Formula & Symmetry & Case & Method & Remark & Result \\
\hline
nitrided SiO2 on 4H-SiC(11-20) & - & O atom (bonded to 2 Si at 1.59 to 1.74 Å with an angle of 128°; 2.2 Å from the defect's centre; 4.0 Å into the amorphous SiO2 from the interface) at interstitial H (charge -1; 3.5 Å into the amorphous SiO2 from the interface) in a stack & PBEsol ΔSCF on HSE06 geometries & atoms' shifts narrowly missed their lab check; one small model of the interface & change in the same atom's O 1s binding energy on introducing the defect -2.32 eV; contribution of initial-state effects to the oxygen 1s XPS shift compared with the same atom without the defect -2.11 eV; core-hole screening contribution to the O 1s shift with respect to the same atom in the absence of the defect -0.21 eV \\
the aqueous cleavage of the Si-O bond of Si(CH3)2(OH)-OSiH3 (a cluster model of a low-k organosilicate) by HF with HCl & - & 3 further explicit waters, etchant at 1 mol/L, its parts already together, an alternative to the lowest path found, associative path & PBE0-D3(BJ)/SMD//B3LYP-D4 & this method missed its lab check & ΔG‡ at 25 °C (maximum rise in G from the reactants or any prior minimum) 70.8 kJ/mol \\
zinc-blende gallium arsenide & - & (Se$_\text{As}$–Si$_\text{As}$) defect complex, charge 0, Cs symmetry, atom: the defect's Si, with 4 Ga as neighbours & r2SCAN meta-GGA & - & largest eigenvalue of the on-site force-constant matrix (all other atoms held fixed) 13.6 eV/Å²; self-force constant along the middle principal axis with the rest of the lattice frozen 13.4 eV/Å²; minimum principal value of the onsite force-constant tensor Φ$_{ii}$ (all other atoms clamped) 12.2 eV/Å² \\
amorphous In-Ga-Zn oxide (In:Ga:Zn = 1:4:1) & - & Zn atom (bonded to 4 O; 3.48 Å from the defect) at interstitial H (charge -1; as a hydroxyl; nearest metals Ga at 2.4 Å, In at 2.7 Å, Ga at 3.0 Å, Ga at 3.3 Å and Ga at 3.4 Å) & LAK on r²SCAN geometries & such values missed their lab check; a learned potential made the glass; metals trap two of the electrons, and in HSE06 such forms are almost never as stable as charge +1; includes a lasting rearrangement of the glass & C_Q(⁶⁷Zn) -29.6 MHz \\
oxygen vacancy in 10:1:1 amorphous In-Ga-Zn oxide (In:Ga:Zn cation ratio) & - & 177-atom sample no. 1, Fermi level at the conduction band minimum, against ½O2 & HSE06 (relaxed in HSE06) & a learned potential made the glass; not checked against measurements & E$_f$ at the most stable site (q = +2) 1.12 eV \\
metathesis reaction Hf(CH$_3$O)$_2$(CH$_3$)$_2$ + Al(CH$_3$)$_3$ → Hf(CH$_3$O)(CH$_3$)$_3$ + Al(CH$_3$O)(CH$_3$)$_2$ in the gas phase & - & - & ωB97X-D3(BJ) & - & distance between the newly bonded Hf and C atoms in the first product 2.23 Å; MBO(Hf–C) for the new bond in the first product 0.98; Hirshfeld stockholder charge on the first product's hafnium atom 0.80 e; new Al–O bond length in the second product 1.70 Å; Mayer bond order of the new Al-O bond in the second product 1.14; Hirshfeld (stockholder) charge on the second product's Al atom 0.62 e \\
4H-SiC & P63mc & Cl on C's site next to vanadium (V, which isn't a vacancy) on Si's site, 4H polytype, charge 0, spin 1, on the quasi-cubic site of C and the quasi-cubic site of Si, about Cs symmetry, nucleus: Si with 4 C at 1.85 to 1.93 Å, 2.7 Å from the atom with the most spin & r²SCAN on HSE06 geometries & - & net spin within the atom's Voronoi cell 0.018 electrons \\
(0001) face of β-Si$_3$N$_4$ bearing 6.0 NH$_2$ and 6.0 NH per 100 Å² & - & reaction N-H* + SiMe(OMe)3 → N-SiMe(OMe)2* + MeOH (first ligand exchange), 1.50 nm² cell & RPBE//r²SCAN+rVV10 & not checked against measurements & reactant adsorption energy (negative if bound) 0.25 eV; E(separated products) − E(separated reactants) 0.59 eV; reaction energy from isolated reactants to adsorbed products (before desorption) 1.13 eV; energy required to desorb the gaseous product -0.54 eV \\
Si–Si bond cleavage by aqueous NH$_2$O⁻ at the (100)-like Si(OH)$_2$-Si edge site of the H-terminated Si10 cage cluster & - & 3 further explicit waters, etchant at 1 mol/L, associative path & PBE0-D3(BJ)/SMD//B3LYP-D4 & this method missed its lab check & ΔG‡ at 25 °C (maximum rise in G from the reactants or any prior minimum) 51.1 kJ/mol; log10 of the pseudo-first-order Eyring rate constant per bond in s⁻¹ at 25 °C and 1 mol/L etchant 3.8 \\
hydroxylated monoclinic HfO$_2$(-111) surface (2.3 terminal OH/nm², 2.3 bridging OH/nm²) & - & Cl atom (bonded to In) of intact adsorbed InCl3, coverage 0.76 per nm² & HSE06 ΔSCF on r²SCAN+rVV10 geometries & its lab check passed, but had no case like this & Cl 2p3/2 binding energy (referenced to the vacuum level of the adsorbate-free surface, calibrated to one measured line) 203.43 eV \\
(10-10) α-quartz SiO$_2$ bearing 7.6 vicinal OH groups per nm² & - & etch step (*O)2SiF2 + H2O(g) → (*O)SiF2(OH) + *OH (H2O breaking the Si-O back bond; once the site has reacted with 1 HF), 1.31 nm² cell & r²SCAN+rVV10 & - & Si-O distance at the transition state (a bond that the reaction forms) 1.74 Å; O-H distance at the transition state (a bond that the reaction forms) 1.22 Å; scissile O–H bond length in the transition structure 1.22 Å; scissile Si–O bond length in the transition structure 1.88 Å; lower bound on the imaginary frequency of the transition state 1143 cm^-1 \\
diamond cubic silicon & Fd-3m & (Pt$_\text{Si}$–Sn$_\text{Si}$) defect complex, charge +1, spin 1/2, about Cs symmetry, nucleus: Sn with 3 Si at 2.55 to 2.56 Å and 1 Pt at 2.59 Å, part of the defect, 3.92 Å from the atom with the most spin & DD-PBE0 on HSE06 geometries & - & net spin within the atom's Voronoi cell 0.011 electrons \\
gas-phase ligand exchange via proton transfer ZrCl$_4$ + CH$_3$C(O)OH → Zr(CH$_3$C(O)O)Cl$_3$ + HCl & - & - & transition-state theory with Eckart tunneling on PW6B95-D3(BJ)//ωB97X-D3(BJ) & the same calculation in ωB97M-V missed its lab check on rates & log₁₀ of the rate coefficient in cm³ molecule⁻¹ s⁻¹ at 100 °C in the high-pressure limit -15.2; log₁₀ of the rate coefficient in cm³ molecule⁻¹ s⁻¹ at 200 °C in the high-pressure limit -15.0; log₁₀ of the rate coefficient in cm³ molecule⁻¹ s⁻¹ at 300 °C in the high-pressure limit -14.9; log₁₀ of the rate coefficient in cm³ molecule⁻¹ s⁻¹ at 400 °C in the high-pressure limit -14.7 \\
reaction Al(dmap)Cl* → AlCl* + dmap* on Al/Cu-terminated η2-CuAl(001) (axes b < c < a) & - & dmap: 1-dimethylamino-2-propoxide & optB88-vdW//rev-vdW-DF2 & the same calculation in rev-vdW-DF2 missed its lab check; DFT didn't follow the whole path & forward barrier E$_a$,fwd, referenced to the adsorbed reactant 1.31 eV \\
the aqueous cleavage of the Ge-Si bond of Ge(SiH3)(OH)F-SiH3 (a cluster model of SiGe) by HF & - & 3 further explicit waters, etchant at 1 mol/L, associative path & ωB97M-V/SMD//B3LYP-D4 & this method missed its lab check & electronic energy of the post-reaction complex with respect to the separated reactants -60.8 kJ/mol \\
AlAs & F-43m & under a constant hydrostatic pressure of 4 GPa, in tension along [100], other stresses relaxed, stress and strain counted from the hydrostatic state & r2SCAN meta-GGA & past the first instability in r2SCAN & shortest interatomic distance d(Al–As) at the highest stress for pairs that were neighbours before straining 2.61 Å; longest Al-As distance at maximum stress among pairs that are neighbours in the undeformed lattice 2.61 Å \\